[LDA] MoGe5N8 in Pmma, near pair (remark: doubtful: it includes the strain energy of another functional's geometry): interaction energy of the pair (negative for attraction) = -1.926 eV
[optB88-vdW] AlZnRhIr in F-43m: density of states within about 0.2 eV of the Fermi level = 0.270 states/eV per atom, mean Fermi velocity = 8.596 10⁵ m/s, shear modulus (Hill average) = 96.87 GPa, Young's modulus (Hill average) = 250.1 GPa, elastic constant C11 = 309.8 GPa, elastic constant C12 = 143.7 GPa
[LDA] ordered Ge1.5Si1.5C2 in C2, Ga dopant on a Si site (Ga_{Si}) (site 3 of 3), substituted fraction x = 1/15: density of states within about 0.4 eV of the Fermi level = 0.125 states/eV per atom
[r2SCAN] AlZnNi4 in C2/m: density of states within about 0.4 eV of the Fermi level = 1.014 states/eV per atom
[r2SCAN] KNCO in R3m, Ge dopant on a N site (Ge_{N}), substituted fraction x = 1/16: net spin moment of the cell = 1 μB, largest spin moment on one atom = 0.093 μB
[PBEsol] LaBrI2, S substituting for Br in a sheet, 1 in 8: net spin moment of the cell = 1 μB, largest spin moment on one atom = 0.492 μB
[HSE06] PtY2Te in R-3m, (10-10) face, thickness t = 10.6 Å: work function = 3.4 eV
[PBEsol] Sc2BiSbO8 in Cmmm, (100) surface, 10.0 Å film: work function = 7.3 eV